{"compound": "ZrPtGa", "space_group": "No. 189", "method": "LAK", "remark": "not checked against measurements; the lattice has imaginary phonons at 295 K in one or more functionals", "G/A (ballistic) across (0001) [×10¹⁵ S/m²]": 0.528, "G/A (ballistic) across (101̄0) [×10¹⁵ S/m²]": 0.0605, "G/A (ballistic) across (112̄0) [×10¹⁵ S/m²]": 0.0599, "G/A (ballistic) across (101̄1) [×10¹⁵ S/m²]": 0.456, "orientation-averaged ballistic conductance per unit area [×10¹⁵ S/m²]": 0.269}
{"compound": "reaction H2* + Cl* → HCl* + H* on Ni-terminated δ-Ni2Si(100) (axes b < a < c) precovered with 5.7 Cl per nm²", "system": "A = 1.05 nm²", "method": "r2SCAN+rVV10//rev-vdW-DF2", "remark": "not checked against measurements; an adsorbed state may be short-lived", "reaction energy for separately adsorbed reactants and products [eV]": 0.56}
{"compound": "IrH(CO)₄(ads) → Ir(CO)₄(ads) + H(ads) on Ir(111) at a NH precoverage of 5.8 nm⁻²", "system": "A = 1.03 nm²", "method": "harmonic transition-state theory on rev-vdW-DF2", "remark": "this method missed its lab check on clean surfaces' barriers; the layer rearranges into a higher form than its reference, and a lower one may exist; an adsorbed state may be short-lived; may be too fast, as any rise to the separated fragments isn't counted", "lg(k_fwd/s⁻¹) at 200 °C": 12.4, "lg(k_fwd/s⁻¹) at 300 °C": 12.6, "lg(k_fwd/s⁻¹) at 400 °C": 12.7}
{"compound": "BiSbTe₃", "space_group": "No. 10", "system": "F dopant on a Te site, ordered alloy, 1e Wyckoff site, Sb2Bi4 coordination, average bond length 3.23 Å, defect-favouring growth limit, μ_F = -3.45 eV and μ_Te = -0.22 eV referenced to the pure elements", "method": "r2SCAN+rVV10 with HSE06 band edges", "remark": "an unsure finite-size correction; not checked against measurements", "formation energy at the VBM for charge state +1 [eV]": 0.97, "formation energy at the VBM for charge state -1 [eV]": 1.86, "formation energy with the Fermi level at midgap [eV]": 1.28}
{"compound": "tetragonal (P4mm) PbTiO₃(001) sandwiched between short-circuited Cr(001) electrodes", "system": "16 cation planes thick, ending in TiO2 below and PbO above, bcc Cr strained to fit the film, abrupt single-domain model, polarized toward the top interface", "method": "spin-polarized r2SCAN+rVV10 on geometries relaxed without spin", "remark": "the same calculation in HSE06 missed its lab check; carriers spilled into the film in r2SCAN+rVV10, so barriers and fields reflect a pinned band edge, not the interface", "n-type SBH (polarization away from the interface) [eV]": 0.39, "Φ_n (P pointing toward the interface) [eV]": -0.16, "Φ_p (P pointing away from the interface) [eV]": 1.64, "depth of the valence-band maximum below the electrode Fermi level (P toward the interface) [eV]": 2.19}
{"compound": "Nb (niobium)", "space_group": "No. 229", "system": "under (110)[11̄0] shear, all other stress components relaxed", "method": "r2SCAN", "remark": "not checked against measurements; in r2SCAN an instability sets in before the peak", "engineering shear strain γ_m corresponding to the stress maximum [%]": 21}
{"compound": "4-layer GaSe with AbbA BccB CaaC BccB stacking", "system": "atomic planes listed from the bottom, A/B/C for anions and a/b/c for cations", "method": "rev-vdW-DF2", "remark": "not checked against measurements", "VBM relative to the vacuum level above [eV]": -5.420, "energy of the conduction band bottom with the top-side vacuum level set to zero [eV]": -4.404}
{"compound": "amorphous In-Zn oxide (In:Zn = 1:2)", "system": "O atom (bonded to 1 In and 3 Zn; to 1 In and 4 Zn without the defect; 3.58 Å from the defect) at an O vacancy (charge +2; the missing O was bonded to 4 Zn; nearest metals Zn at 2.0 Å, Zn at 2.4 Å, Zn at 2.8 Å, Zn at 2.8 Å and Zn at 3.1 Å)", "method": "r2SCAN", "remark": "such values missed their lab check; a learned potential made the glass; includes a lasting rearrangement of the glass", "¹⁷O quadrupole coupling C_Q (eQV_zz/h) [MHz]": 3.08, "η (EFG)": 0.59}
{"compound": "single Zn adatom at a triangular-microfacet step edge (B step) on the (0001) face of Ti", "method": "transition-state theory on RPBE with PBEsol's prefactor", "remark": "the same calculation in r2SCAN+rVV10 missed its lab check on barriers", "k_terrace per path for hopping (T = 25 °C) [s⁻¹]": 5.7e+10, "k_terrace per path for hopping (T = 100 °C) [s⁻¹]": 1.2e+11}
{"compound": "clean Ni(111)", "system": "ordered monolayer of the carboxylic acid C5H10O2 (R-COOH → RCOO* + ½ H2, R = butyl)", "method": "BEEF-vdW on rev-vdW-DF2 geometries", "remark": "this kind of calculation missed its lab check", "coverage Γ of lowest E per molecule (tested at 3.85, 4.81 and 5.5) [molecules/nm²]": 4.81}
{"compound": "amorphous In-Zn oxide (In:Zn = 1:1)", "system": "O atom (bonded to 4 In at 2.07 to 2.26 Å), defect-free, quenched sample 5", "method": "LAK on r2SCAN geometries", "remark": "such values missed their lab check; a learned potential made the glass", "¹⁷O quadrupole coupling C_Q (eQV_zz/h) [MHz]": -1.31}
{"compound": "Si–O bond breaking in SiF₃-OZr(OH)₃ (a cluster representing zirconium silicate) via H₃O⁺-assisted hydrolysis in water", "system": "extra explicit waters: 3, etchant: 1 M, mechanism: associative", "method": "B3LYP-D4/C-PCM", "remark": "this method missed its lab check; the metal has fewer neighbors than in many solids, so may react far more easily than its film; the metal may hold too few waters; forms with a further bridge, which can be much lower, were left out", "ΔG at 25 °C from the lower to the upper of the two points defining the ωB97M-V barrier [kJ/mol]": 58.4}
{"compound": "β-Si3N4(0001) with 6.0 NH2 and 6.0 NH per nm²", "system": "N atom (in H8NSi3; bonded to 3 Si) of the adsorbed product of the step N-H* + SiH3(NSi2H6) → N-SiH2(NSi2H6)* + H2, coverage 0.67 per nm²", "method": "HSE06 ΔSCF on r2SCAN+rVV10 geometries", "remark": "not checked against measurements; the product may have lower forms", "nitrogen 1s core-electron binding energy shift (ΔCEBE) from N bonded to 3 Si in gaseous SiH₃(NSi₂H₆) [eV]": -1.60}
{"compound": "an O vacancy with added F near the interface of SiO2 on the polar faces of 4H-SiC", "system": "0.7 Å into the amorphous SiO2 from interface 2, the C face, (000-1), of 4H-SiC against SiO2", "method": "TASK", "remark": "one site in one model; one charge is only metastable; its depth differs with its charge; the same calculation in HSE06 missed its lab check", "E_t − E_v (+1/0), 4H-SiC [eV]": -0.79}
{"compound": "non-crystalline In–Ga–Zn oxide with [In]:[Ga]:[Zn] = 5:1:3", "system": "O atom (bonded to 3 In and 1 Zn; 2.57 Å from the defect) at an O vacancy with one H 3.7 Å away (charge +1; as H on metal; the missing O was bonded to 3 In and 1 Zn; the metals nearest to the vacant site are Zn at 1.6 Å, In at 2.1 Å, In at 2.6 Å, Zn at 3.0 Å and In at 3.0 Å)", "method": "LAK on r2SCAN geometries", "remark": "such values missed their lab check; a learned potential made the glass", "¹⁷O quadrupole coupling C_Q (eQV_zz/h) [MHz]": 2.16}
{"compound": "ZrCl₄ on 1 ML H-capped Ge(110) (one H atop each top Ge)", "system": "not dissociated, surface concentration 0.74E14 cm-2", "method": "r2SCAN+rVV10", "remark": "not checked against measurements", "adsorption energy, negative when adsorption is favourable [eV]": -0.41}
{"compound": "reaction SiH₃SiH₂SiH₂* → SiH₂SiH₂* + SiH₃* on Mo/Si-terminated tetragonal MoSi₂(110)", "method": "r2SCAN+rVV10//rev-vdW-DF2", "remark": "not checked against measurements; a bond is so stretched that an adsorbate may be little more than its pieces", "reaction energy for separately adsorbed reactants and products [eV]": 0.19}
{"compound": "hydroxylated monoclinic HfO2(-111), with 2.3 terminal OH and 2.3 bridging OH per nm²", "system": "band of the antisymmetric Hf-O stretch of O bonded to three Hf and Si (mixed with the skeletal bend at Si bonded to three Cl and two O; one mode per cell) at the reacting site after the step O-H* + SiCl4 → O-SiCl3* + HCl, 1.3 nm² cell", "method": "PBEsol", "remark": "not checked against measurements; the product may have lower forms; less sure, as it couples to atoms that were held", "surface-normal component of the infrared intensity per cell [km/mol]": 12}
{"compound": "AlP (F-43m) with Ge on 1.56% of the Al sites (3.8×10²⁰ cm⁻³)", "system": "periodic array of neutral dopants, at the undoped r2SCAN lattice, no spin-orbit coupling", "method": "TASK on r2SCAN geometries", "remark": "not checked against measurements", "computed undoped host band gap [eV]": 2.492}
{"compound": "rearranged form of hydroxylated hexagonal La2O3(0001), with OH, after adsorbing 5.0 HF per nm²", "system": "removal of one surface atom as LaF3(g), 1.20 nm² cell", "method": "RPBE//r2SCAN+rVV10", "remark": "not checked against measurements; a rebuilt layer, which a real surface needn't reach; an upper bound", "minimum removal energy over the sites sampled, any ligands coming from the surface [eV]": 2.61}
{"compound": "elementary step Si₃H₈* → SiH₃SiH₂* + SiH₃* on CoSi(100) (Co/Si termination) precovered with 8.5 Cl per nm²", "system": "A = 1.17 nm²", "method": "harmonic transition-state theory on RPBE//rev-vdW-DF2", "remark": "the surface itself rearranges; it may split as it lands; no saddle, and the path may rise further; the reactant is unbound in this method, so this means little", "lg(k_fwd/s⁻¹) at 200 °C": -22.9, "lg(k_fwd/s⁻¹) at 300 °C": -17.5, "lg(k_fwd/s⁻¹) at 400 °C": -13.6}
{"compound": "reaction Al(CH3)2(Cp)* → Al(CH3)(Cp)* + CH3* on Al-terminated NiAl(100)", "method": "rev-vdW-DF2", "remark": "this method missed its lab check", "transition-state energy referenced to the vapor-phase reactant [eV]": -2.21}
{"compound": "clean InP(110)", "system": "reaction In(CH3)3(g) → In(CH3)2* + CH3* (dissociative adsorption; In(CH3)2 goes to the P atom and CH3 to the In atom) at two top atoms that face each other across a trough (bare In and bare P), 1.47 nm² cell", "method": "RPBE//r2SCAN+rVV10", "remark": "r2SCAN+rVV10 missed its lab check on barriers; a barrierless path may exist; a higher saddle may lie on the way; a lower path may exist; the saddle covers only a later part of the step; the saddle may be that of another motion", "E_a from the initial state of the path [eV]": 0.08, "E_TS relative to the separated reactants [eV]": -0.13}
{"compound": "PdAl", "space_group": "P213", "system": "interstitial Al", "method": "r2SCAN", "remark": "not checked against measurements; its lowest form is Al on Pd's site plus Pd interstitial", "migration volume ΔV_m [Å³]": -1.6, "Vineyard prefactor [THz]": 5.5}
{"compound": "reaction MoH2(EtCp)2* + O* → MoH2(cyclo[C(CHCH3)CHCHCHCH])(EtCp)* + OH* on Mo(110) precovered with 9.1 O per nm²", "system": "A = 1.75 nm²", "method": "RPBE//rev-vdW-DF2", "remark": "the clean surface's cell may differ in width", "TS energy shift, covered minus clean surface, gas-referenced [eV]": 2.14}
{"compound": "the aqueous cleavage of the Y-O bond of YCl2(H2O)-OY(OH)2(H2O) (a cluster model of Y2O3) by HF", "system": "3 further explicit waters, etchant at 1 mol/L, a path on which the metal first binds the new group", "method": "ωB97M-V/SMD//B3LYP-D4", "remark": "this method missed its lab check; the change with temperature is unreliable; another path, with a much lower barrier, may be taken instead; the metal has fewer neighbors than in many solids, so may react far more easily than its film; the metal may hold too few waters; ωB97M-V's barriers on metals are below measured ones; forms with a further bridge, which can be much lower, were left out", "Gibbs energy of activation at 80 °C taken as the largest increase from the reactants or any preceding minimum [kJ/mol]": 56.1, "log10(k_Eyring/s⁻¹) per bond at 80 °C with 1 mol/L etchant": 4.6}
{"compound": "CoSi₂ (cobalt disilicide)", "space_group": "No. 225", "system": "random vacancies on the Si sublattice, starting from ferromagnetic order, with defects on 18% of silicon positions, or 12.1 out of 100 sites in the crystal", "method": "r2SCAN on PBEsol geometries", "remark": "the lattice partly rebuilt itself on relaxing; a cell changed shape, which a film might not allow; not fully relaxed; this functional tends to overestimate metals' moments", "density of states at the Fermi level [states/(eV atom)]": 0.32}
{"compound": "the aqueous cleavage of the Si-O bond of Si(OH)F2-OSiH3 (a cluster model of SiO2) by HF", "system": "no further explicit waters, etchant at 1 mol/L, associative path", "method": "LC-ωPBE-D3(BJ)/SMD//B3LYP-D4", "remark": "this method missed its lab check; the change with temperature is unreliable", "log10(k_Eyring/s⁻¹) per bond at 80 °C with 1 mol/L etchant": -2.3}
{"compound": "clean Pt(111)", "system": "O atom (bonded to C; O-C 1.17 Å; one of 3 alike) of intact adsorbed Mo(CO)6, surface concentration Γ = 0.94 nm⁻²", "method": "r2SCAN on r2SCAN+rVV10 geometries", "remark": "at best metastable, as a reacted form is lower", "ground-state Bader charge of O [e]": -1.13, "Bader charge on core-ionised O, counting the hole's positive charge [e]": -0.73, "adsorbate's uptake of Bader electrons in response to core ionisation (overstates the charge transfer)": 0.86}
{"compound": "H-terminated Si(001)-(2×1)", "system": "reaction GeH3(g) + H* → GeH4(g) (abstraction by a radical) at a surface Ge atom next to Si, simulation cell of area 2.36 nm²", "method": "HSE06-D3(BJ)//r2SCAN+rVV10 with a ωB97M-V cluster correction", "remark": "r2SCAN+rVV10 missed its lab check on barriers; a barrierless path may exist", "energy barrier relative to the adsorbed reactants [eV]": 0.07, "E_TS relative to the separated reactants [eV]": -0.22, "reverse activation barrier E_a,r with respect to the adsorbed products [eV]": 0.53, "overall kinetic barrier (largest E_later − E_earlier over all pairs of states, counting desorption) [eV]": 0.21}
{"compound": "SiH₃N(CH₃)₂(ad) → SiH₂N(CH₃)₂(ad) + H(ad) on Ni/Si-terminated NiSi(111) precovered with 7.8 × 10¹⁴ Ni atoms/cm²", "system": "A = 1.16 nm²", "method": "RPBE//rev-vdW-DF2", "remark": "the clean surface's value is doubtful; it binds differently on the clean surface", "TS energy shift, covered minus clean surface, gas-referenced [eV]": -1.17}
{"compound": "interfacial Hf in the Cu(111)/SiO₂(0001) coincidence interface (crystalline SiO₂, α-quartz structure, O-terminated)", "system": "lowest-energy site, one solute atom per 0.66 nm², 4:1 surface unit cell match, twist angle 0°, SiO₂ strain 2.8% and 2.8%", "method": "r2SCAN", "remark": "an idealized interface, with no sites tried inside the SiO2", "shortest Hf-O distance from the solute [Å]": 1.90, "shortest Hf-Cu distance from the solute [Å]": 2.52, "Bader charge of solute Hf [e]": 2.40, "V_Vor(Hf solute) [Å³]": 12.4}